Computed values

[r2SCAN+rVV10] adsorbate-free Si-terminated Ge(001) surface with 2×1 periodicity, reaction Ge2H6(g) → GeH3* + GeH3* (dissociative adsorption; the two halves go to facing atoms of two dimer rows) at whichever two nearby dimer atoms give the lowest path (bare Si and bare Si), 2.56 nm² surface cell (remark: not checked against measurements; a state with two lone dangling bonds may have a lower, spin-polarized form): reaction energy relative to the separated reactants = -2.37 eV
[r2SCAN meta-GGA] Cl at the Ir/α-Al2O3 coincidence phase boundary, (111) plane of Ir against the Al-terminated (0001) plane of α-Al2O3, solute occupying an Ir site 3.8 Å from the interface plane, one per 0.77 nm², surface cells matched 3:1, rotated by 30°, Al2O3 strained -1.1% and -1.1% (remark: not checked against measurements; an idealized interface, with no sites tried inside the Al2O3; the cell's two interfaces act on each other across the thin layer): segregation energy relative to a substitutional site in bulk Ir (negative = favorable segregation) = -0.28 eV
[rev-vdW-DF2] the reaction MoF6* → MoF5* + F* on Si-terminated tetragonal MoSi2(112) (remark: this method missed its lab check; the saddle is mainly another motion than the bond's breaking): barrier height from the adsorbed reactant to the transition state = 0.33 eV, apparent activation energy relative to the gas-phase reactant = -2.13 eV
[r2SCAN+rVV10] one Ag atom on free-standing monolayer 1H-WSe2 with one Se vacancy in the upper face, where it lands from above: net atomic charge of Ag from Bader analysis = 0.04 e, Hirshfeld moment on Ag = 0.08 μ_B, total spin moment of the cell = 1 μ_B, shortest Ag-W distance = 2.77 angstrom
[B3LYP-D4/C-PCM with no outer waters] [PtCl3(OH)(H2O)2] (solvent: water), octahedral coordination, spin singlet: d_min(Pt–Cl) = 2.297 angstrom, greatest distance from Pt to a bonded Cl atom = 2.354 angstrom, Pt–OH bond length = 1.963 angstrom, shortest platinum–water bond length = 2.112 angstrom, longest Pt–water bond distance = 2.118 angstrom
[scalar-relativistic r2SCAN] an isolated pair of neutral Al and Ag atoms, lowest electronic state found, relative to the separate atoms (remark: not checked against measurements): interaction energy at a separation of 1.1 Å = 62.63 eV, interaction energy at a separation of 1.2 Å = 39.21 eV, interaction energy at a separation of 1.3 Å = 24.73 eV, interaction energy at a separation of 1.4 Å = 15.60 eV, interaction energy at a separation of 1.5 Å = 9.573 eV, interaction energy at a separation of 1.6 Å = 5.559 eV
[r2SCAN meta-GGA] Mg-doped monoclinic ZrO2 (P21/c) with Mg on 3.12% of cation sites and charge-compensating vacancies on 1.56% of O sites, εxx = εyy = -1% referred to the polar phase's (111) plane, this phase's own lowest-energy orientation, one SQS realization, Zr31MgO63 (remark: not checked against measurements; the monoclinic phase is strongly distorted): shortest pseudocubic lattice parameter = 5.096 angstrom, median of the three pseudocubic lattice parameters = 5.184 angstrom, longest edge of the pseudocubic cell = 5.381 angstrom
[r2SCAN+rVV10//rev-vdW-DF2] the reaction Rh(acac)2* + O* → Rh(acac)* + CH3C(O)2CHC(CH3)O* on Rh(111), acac: acetylacetonate (remark: this method puts whole depositions too far uphill; the slab's lower magnetic state isn't used): ΔEr (each adsorbed species calculated separately) = 1.96 eV
[rev-vdW-DF2] the reaction Ru(PF2)* → Ru* + PF2* on Ru(0001) (remark: the saddle has no imaginary mode on a rigid slab): ruthenium-phosphorus distance in the activated complex (bond being broken) = 3.99 angstrom, q_ads(TS), net Bader charge = -0.19 e, zero-point energy contribution to the forward activation barrier = 0.00 eV
[GGA-PBEsol] RhSi (Pnma), jump of one host Si atom into a neighboring Si vacancy, 2.66 Å jump with fractional vector -0.37, -0.5, 0.11 (remark: not checked against measurements): forward hop barrier = 1.18 eV
[HSE06 (partly with r2SCAN force constants) + T-matrix] zinc-blende SiC, tin substituting for carbon (SnC), neutral charge state (remark: not checked against measurements): phonon-scattering resonance frequency f_res = 3.9 THz
[LAK] substitutional C at the O site in amorphous Al2O3 between two Mo(110) electrodes, at interface 1, in the electrode monolayer next to the oxide, with 1 Al–defect and 3 Mo–defect bonds, 8.9×10¹³ cm⁻² (remark: one site in one model; the defect moves or rebonds away from this site; not checked against measurements): E^f(EF = EF,electrode) with atomic chemical potentials μ from graphite and molecular O2 = 4.98 eV